Simulation summary

- Mg2HgZnS4 in I-42m, (100) surface, 8.5 Å film: WC ionization potential (IP) 5.22 eV
- monoclinic Ru2Si in C2/m, neutral Ru on the Si site (Ru_Si), 36 atoms/cell: r2SCAN near-Fermi-level density of states (DOS, window half-width ≈ 0.4 eV) 0.709 states/eV per atom
- trigonal LaPtI in P-3m1, freestanding sheet, 2L: vdW-DF-cx ionization potential (IP) 4.96 eV
- tetragonal Cs2TiBr5I in I4mm, (100)-oriented surface, t_film = 15.3 Å: HSE06 electron affinity (EA) 4.33 eV
- orthorhombic Pd3Se2 in Cmcm, S incorporated on the Se sublattice (S_Se) (8-fold site), substituted fraction x = 1/12: optB86b-vdW (remark: doubtful: it includes the strain energy of another functional's geometry) ΔE_sub 0.08 eV
- orthorhombic La2TiIr3Si4 in C222, In incorporated on the Si sublattice (In_Si) (site 2 of 3), substituted fraction x = 1/12: r2SCAN+SOC near-Fermi-level density of states (DOS, window half-width ≈ 0.4 eV) 0.602 states/eV per atom
- CoAgAl2 in I-4m2, (100) surface, 5.5 Å film: r2SCAN near-Fermi-level density of states (DOS, window half-width ≈ 0.2 eV) 0.652 states/eV per atom
- cubic PtIn2 in Fm-3m, Ga incorporated on the In sublattice (Ga_In), with 3.85% gallium: r2SCAN near-Fermi-level density of states (DOS, window half-width ≈ 0.4 eV) 0.363 states/eV per atom
- tetragonal Pd4In3Al in P4/mmm: HSE06 (remark: doubtful) near-Fermi-level density of states (DOS, window half-width ≈ 0.4 eV) 0.237 states/eV per atom
- La2TaNbO8 in C2, As substituting for O (site 1 of 4), 1 in 16: PBEsol lattice parameter along the a axis 7.386 Å, b-axis lattice constant 11.72 Å, lattice constant c 5.171 Å, mean shortest interatomic distance from the doping site 2.532 Å, lattice volume change on a per-atom basis 8.356 %
- rhombohedral BaFeNiP2O8 in R3: PBEsol atomic volume 12.0 Å³/atom
- AgCuAu2Sn2 in Cmme: HSEsol near-Fermi-level density of states (DOS, window half-width ≈ 0.4 eV) 0.273 states/eV per atom
- hexagonal Mg14CrGa in P-6m2, neutral native Ga interstitial (Ga_i), 32 atoms per supercell, pure elements as reference: MACE-MPA-0 (machine-learned potential) defect formation energy 0.86 eV
- BaMoF6, (11-20) film, about 11 Å thick (on the ordered crystal's own axes): HSE06 calculated band gap 0.86 eV
- monoclinic Ag2HgSiSSe3 in Cm, Te incorporated on the S sublattice (Te_S), substituted fraction x = 1/4: HSE06 ΔE_sub 0.60 eV
- orthorhombic Mg2AgGaS4 in Fmm2: GW (G0W0@r2SCAN) calculated band gap 3.60 eV
- orthorhombic ZrBr2Cl in Amm2, neutral Cl vacancy defect (v_Cl), 32 atoms/cell: rev-vdW-DF2 near-Fermi-level density of states (DOS, window half-width ≈ 0.4 eV) 0.654 states/eV per atom
- cubic NbW in Fd-3m, (111)-oriented surface, t_film = 18.5 Å: PBEsol near-Fermi-level density of states (DOS, window half-width ≈ 0.2 eV) 0.749 states/eV per atom
- rhombohedral In2Ga3AlN6 in R3, C incorporated on the N sublattice (C_N) (site 4 of 4), substituted fraction x = 1/12: r2SCAN ΔE_sub 3.40 eV
- trigonal Ag2Cu7 in P-31m, (11-20)-oriented surface, t_film = 9.1 Å: PET-OMat-S (machine-learned potential) surface energy σ 1.25 J/m²
- tetragonal SrPd2InSn in P4/nmm, (100)-oriented surface, t_film = 7.0 Å: vdW-DF-C09 near-Fermi-level density of states (DOS, window half-width ≈ 0.2 eV) 0.550 states/eV per atom
- trigonal Hf2Zr2TiSe10 in P3m1, neutral Zr vacancy defect (v_Zr) (site 1 of 2), 45 atoms/cell: r2SCAN+D3(BJ) avg. 1NN radial relaxation around the defect (+ outward, − inward) -0.095 Å, maximum displacement of a host atom from its unrelaxed position 0.113 Å
- δ-chromium metal, substitutional Na atom (Na_Cr) (12-fold site), substituted fraction x = 1/32: PBEsol ΔE_sub 5.17 eV
- ScHfIrPd in F-43m, (110) surface, 11.5 Å film: vdW-DF-C09 workfunction 3.55 eV